First-principles data

GeO2 (P3121), Na migration by the interstitial mechanism, α-quartz, charge +1 / HSE06 (remark: 1 of the search's elastic bands or relaxations gave no result, which could hide a lower path) / migration barrier (along [0 0 1]) 0.08 eV
hafnium(IV) sulfide (R-3m), Hf_{i}, in the growth that favours it most / r2SCAN+rVV10 with HSE06 band edges / formation energy with Fermi level in mid gap -1.25 eV
Si2N2O, H migration by the interstitial mechanism, orthorhombic, charge -1 / r²SCAN (remark: this method missed its lab check) / migration barrier (along [0 1 0]) 0.92 eV
magnesium mercury sulfide Mg2HgS3 (Fdd2), Hg_{S}, site 16b at 0.01 0.42 0.88, in the growth that favours it most / r2SCAN with HSE06 band edges / formation energy with Fermi level at valence band top (charge +2) -0.41 eV / formation energy with Fermi level at valence band top (charge 0) 3.40 eV / formation energy with Fermi level at valence band top (charge -1) 6.27 eV / formation energy with Fermi level at valence band top (charge -2) 8.53 eV / formation energy with Fermi level at valence band top (charge -3) 11.81 eV
MnP-type tungsten monophosphide, (100) slab, P termination above W / r²SCAN / surface energy 2.2 J/m²
mercury cadmium telluride HgCd7Te8 (F-43m), Te_{Hg} / DD-RSH-CAM (remark: further charges may be stable) / transition level above valence band (+2/+1) 0.36 eV / transition level below conduction band (+2/+1) 1.28 eV / transition level above valence band (+1/0) 0.53 eV / transition level below conduction band (+1/0) 1.11 eV
barium trimolybdate (P2_1/c), Cl_{O}, site 4e at 0.43 0.64 0.92, in the growth that favours it most / r2SCAN with HSE06 band edges (remark: further charges may be stable) / formation energy with Fermi level at valence band top (charge +1) -1.29 eV / formation energy with Fermi level at valence band top (charge 0) 1.87 eV
barium chromium nitride Ba5CrN5 (C2/m) / r2SCAN+rVV10 / nearest neighbours (Cr–N) 1.74 Å / nearest neighbours (Ba–N) 2.60 Å
barium rhodium silicide BaRh2Si9 (C2/c), V_{Rh}, site 4e at 0 0.57 0.25, in the growth that favours it most / r2SCAN with HSE06 band edges (remark: further charges may be stable) / formation energy with Fermi level in mid gap 2.97 eV
aluminum(III) oxide, Li diffusing interstitially, θ-phase, 1+ charge state / RPA+ on HSE06's orbitals (remark: this method missed its lab check) / migration barrier (along [0 1 0]) 0.39 eV
magnesium zinc sulfide MgZnS2 (P-4m2), Zn_{Mg}, in the growth that favours it most / r2SCAN with HSE06 band edges / formation energy with Fermi level at valence band top (charge +2) 0.43 eV / formation energy with Fermi level at valence band top (charge 0) -0.05 eV
titanium niobium oxide TiNb3O6 (R-3), V_{O}, site 18f at 0.03 0.21 0.67, in the growth that favours it most / r2SCAN with HSE06 band edges / formation energy with Fermi level at valence band top (charge +1) 1.04 eV / formation energy with Fermi level at valence band top (charge 0) 1.35 eV / formation energy with Fermi level at valence band top (charge -2) 4.22 eV
Rh3Te4 (C2/m), (100) surface, ending in Rh over Te / r²SCAN / work function 4.6 eV
Mg0.255Pb0.745S (Fm-3m), disordered solid solution / r2SCAN+rVV10 / formation energy -0.9 eV per atom
skutterudite iridium triphosphide, (100) slab, half a plane of P termination above P and Ir, from the bulk band edges / HSE06 / electron affinity 4.1 eV
elemental silicon, C_{Si}–Au_{Si} pair / r²SCAN (remark: at or just beyond a band edge in HSE06) / transition level above valence band (-1/-2) 0.94 eV